CuPt-ordered InGaSb2 in R3m, +1% biaxial strain in the (11-20) plane | WC | density of states within about 0.2 eV of the Fermi energy: 0.022 states/eV per atom
B2 N1 P1 in #115, on the lattice of B2AsN | PBEsol | average nearest-neighbour interatomic distance: 1.786 Å | mean distance between the phosphorus site and the 4 closest atoms: 1.939 Å
AlN (aluminium nitride) | PBEsol | lattice constant a: 3.115 Å | c lattice constant: 4.989 Å | theoretical density: 3.248 g/cc | average nearest-neighbour interatomic distance: 1.893 Å [measured: a = 3.111, c = 4.978 Å (wurtzite, 298 K), density = 3.3 g/cm³ (ceramic, AlN > 97%)]
Eu1 Pb1 Se1 Te1 in #160 | PBEsol | atomic volume: 30.7 Å^3/atom